1. MnIr<sub>2</sub>Al<sub>3</sub> [#123], (1 0 1) face, 11.2 Å film: mBEEF WF 4.5 eV
2. Hf<sub>6</sub>MnZn<sub>5</sub> [#71], (0 0 1) face, 13.7 Å film: r2SCAN WF 4.4 eV
3. Nb<sub>3</sub>Ru, slab model of the (010) surface, about 9 Å thick ({110} on the underlying cubic axes), with Mo for the outermost Nb: SG4 WF 4.5 eV
4. Ga2Sn2Bi [I4/mmm], (101) surface, 11.2 Å film: WC WF 4.1 eV